compound, system, theory, remark, result
ZrSiO4 in the amorphous state, one Ar atom, r2SCAN on r2SCAN+rVV10 geometries, not checked against measurements; a learned potential made the glass, "median activation energy of permeability for 5 model cells (peak of the lowest-barrier path across the glass, gas-phase reference) 2.86 eV; migration barrier from the lowest-energy site to the highest saddle point on the most favorable path through the glass, median across 5 simulation cells 2.31 eV"
Al3O3N in the amorphous state, "one Ne atom, at one cell's bottleneck, in a ring of 5 Al, 1 N and 4 O atoms, centred 1.8 Å from the nearest atom of the undisturbed glass, closest contact Ne to O 2.22 Å", PBE0-D3(BJ) on r2SCAN+rVV10 geometries, not checked against measurements; a learned potential made the glass; bonds of the glass change, E_a for permeation (highest transition state on the easiest route through the glass vs. the free gas) 2.29 eV; energy barrier for diffusion along the easiest path through the glass (highest point minus lowest-energy site) 1.32 eV
GeSe2 in the amorphous state, one CO2 molecule, PBE0-D3(BJ) on r2SCAN+rVV10 geometries, "not checked against measurements; a learned potential made the glass; in some cells counted from a lower form of the glass, or the top is approximate, as no saddle converged", "median activation energy of permeability for 5 model cells (peak of the lowest-barrier path across the glass, gas-phase reference) 0.37 eV; migration barrier from the lowest-energy site to the highest saddle point on the most favorable path through the glass, median across 5 simulation cells 0.78 eV"
GeS2 in the amorphous state, "one HF molecule, diffusion bottleneck in a single cell, its center 3.3 Å from the closest atom of the guest-free glass, closest contact d(H–S) = 2.70 Å", rev-vdW-DF2 on r2SCAN+rVV10 geometries, not checked against measurements; a learned potential made the glass, E_a for permeation (highest transition state on the easiest route through the glass vs. the free gas) -0.25 eV; energy barrier for diffusion along the easiest path through the glass (highest point minus lowest-energy site) 0.33 eV
"SiOₓ (amorphous, x = 1.75, cell formula Si40O70)", "one N2 molecule, at one cell's bottleneck, in a ring of 7 Si and 7 O atoms, centred 1.9 Å from the nearest atom of the undisturbed glass, closest contact N to O 2.51 Å", PBE0-D3(BJ) on r2SCAN+rVV10 geometries, not checked against measurements; the glass is a bond-switching model, E_a for permeation (highest transition state on the easiest route through the glass vs. the free gas) 1.30 eV; energy barrier for diffusion along the easiest path through the glass (highest point minus lowest-energy site) 1.55 eV
Ta3N5 in the amorphous state, one He atom, r2SCAN on r2SCAN+rVV10 geometries, not checked against measurements; a learned potential made the glass, "median activation energy of permeability for 5 model cells (peak of the lowest-barrier path across the glass, gas-phase reference) 1.81 eV"
Sc2O3 in the amorphous state, one Ne atom, r2SCAN+rVV10, "not checked against measurements; a learned potential made the glass; in some cells one of the path's saddles is unconfirmed, so the barrier may be too low, or a lower path may be missing, or the gas only turns or shifts at the saddle", "median activation energy of permeability for 5 model cells (peak of the lowest-barrier path across the glass, gas-phase reference) 2.58 eV; zero-point-corrected permeation barrier (maximum along the most favorable pathway through the glass, referenced to the isolated gas-phase species, median of 5 simulation cells) 2.62 eV; migration barrier from the lowest-energy site to the highest saddle point on the most favorable path through the glass, median across 5 simulation cells 1.79 eV; median ZPE-corrected diffusion barrier over 5 cells, from the most stable site to the highest point of the easiest path through the amorphous network 1.80 eV"
CaMgSi2O6 in the amorphous state, "one Ar atom, at one cell's bottleneck, in a ring of 1 Ca, 2 Mg, 3 Si and 6 O atoms, centred 1.53 Å from the nearest atom of the undisturbed glass, closest contact Ar to O 2.50 Å", rev-vdW-DF2 on r2SCAN+rVV10 geometries, not checked against measurements; a learned potential made the glass; bonds of the glass change, E_a for permeation (highest transition state on the easiest route through the glass vs. the free gas) 3.62 eV; energy barrier for diffusion along the easiest path through the glass (highest point minus lowest-energy site) 2.81 eV
MgSiO3 in the amorphous state, "one Ne atom, at one cell's bottleneck, in a ring of 4 Mg, 1 Si and 5 O atoms, centred 2.02 Å from the nearest atom of the undisturbed glass, closest contact Ne to Mg 2.27 Å", rev-vdW-DF2 on r2SCAN+rVV10 geometries, not checked against measurements; a learned potential made the glass; bonds of the glass change; counted from a lower form of the glass, E_a for permeation (highest transition state on the easiest route through the glass vs. the free gas) 1.58 eV; energy barrier for diffusion along the easiest path through the glass (highest point minus lowest-energy site) 1.63 eV
As2Se3 in the amorphous state, "one NO molecule, diffusion bottleneck in a single cell, its center 2.4 Å from the closest atom of the guest-free glass, closest contact d(N–Se) = 2.61 Å", rev-vdW-DF2 on r2SCAN+rVV10 geometries, not checked against measurements; a learned potential made the glass; the search can miss sites where the gas takes an electron or reacts, E_a for permeation (highest transition state on the easiest route through the glass vs. the free gas) 0.39 eV; energy barrier for diffusion along the easiest path through the glass (highest point minus lowest-energy site) 0.83 eV
amorphous LaAlO3, one Ne atom, r2SCAN+rVV10, "not checked against measurements; a learned potential made the glass; in some cells the top is approximate, as no saddle converged", "median activation energy of permeability for 5 model cells (peak of the lowest-barrier path across the glass, gas-phase reference) 1.80 eV; zero-point-corrected permeation barrier (maximum along the most favorable pathway through the glass, referenced to the isolated gas-phase species, median of 5 simulation cells) 1.83 eV"
amorphous Si:H at 10 at.% H concentration (cell composition H12Si108), "one H2 molecule, at one cell's bottleneck, in a ring of 13 Si atoms, centred 1.4 Å from the nearest atom of the undisturbed glass, closest contact H to H 1.62 Å", r2SCAN on r2SCAN+rVV10 geometries, "not checked against measurements; a learned potential made the glass; for the intact gas, which may also react with the glass", E_a for permeation (highest transition state on the easiest route through the glass vs. the free gas) 0.95 eV; energy barrier for diffusion along the easiest path through the glass (highest point minus lowest-energy site) 0.86 eV
amorphous TiSi2O6, "one NH3 molecule, at one cell's bottleneck, in a ring of 1 Ti, 5 Si and 6 O atoms, centred 1.66 Å from the nearest atom of the undisturbed glass, closest contact H to O 1.76 Å", r2SCAN on r2SCAN+rVV10 geometries, "not checked against measurements; a learned potential made the glass; one of the path's saddles is unconfirmed, so the barrier may be too low; a lower path may be missing", E_a for permeation (highest transition state on the easiest route through the glass vs. the free gas) 0.55 eV; energy barrier for diffusion along the easiest path through the glass (highest point minus lowest-energy site) 1.33 eV
borosilicate glass with four B to 15 Si (modelled as Si30B8O72), "one H2O molecule, at one cell's bottleneck, in a ring of 8 Si, 2 B and 10 O atoms, centred 2.24 Å from the nearest atom of the undisturbed glass, closest contact H to O 2.07 Å", r2SCAN+rVV10, not checked against measurements; the glass is a bond-switching model, E_a for permeation (highest transition state on the easiest route through the glass vs. the free gas) -0.18 eV; energy barrier for diffusion along the easiest path through the glass (highest point minus lowest-energy site) 0.40 eV; zero-point energy correction to the permeation barrier 0.08 eV
amorphous MgAl2O4, one triplet O2 molecule, r2SCAN+rVV10, "not checked against measurements; a learned potential made the glass; the search can miss sites where the gas takes an electron or reacts; for the intact gas, which may also react with the glass; in some cells the gas is partly an ion, which semilocal DFT favours, or some of the gas's spin passes to the glass, or one of the path's saddles is unconfirmed, so the barrier may be too low, or a lower path may be missing, or what the saddle joins is unconfirmed, or another electronic state may be lower, or the top is approximate, as no saddle converged, or the gas reacts beyond the saddle, or the barrier is only a lower bound for its path", "median activation energy of permeability for 5 model cells (peak of the lowest-barrier path across the glass, gas-phase reference) 3.14 eV; zero-point-corrected permeation barrier (maximum along the most favorable pathway through the glass, referenced to the isolated gas-phase species, median of 5 simulation cells) 3.20 eV; migration barrier from the lowest-energy site to the highest saddle point on the most favorable path through the glass, median across 5 simulation cells 2.78 eV; median ZPE-corrected diffusion barrier over 5 cells, from the most stable site to the highest point of the easiest path through the amorphous network 2.78 eV"
Hf2Si2O5N2 in the amorphous state, "one H2 molecule, at one cell's bottleneck, in a ring of 1 Hf, 5 Si, 4 N and 2 O atoms, centred 1.98 Å from the nearest atom of the undisturbed glass, closest contact H to O 2.15 Å", r2SCAN on r2SCAN+rVV10 geometries, not checked against measurements; a learned potential made the glass, E_a for permeation (highest transition state on the easiest route through the glass vs. the free gas) 1.01 eV; energy barrier for diffusion along the easiest path through the glass (highest point minus lowest-energy site) 0.90 eV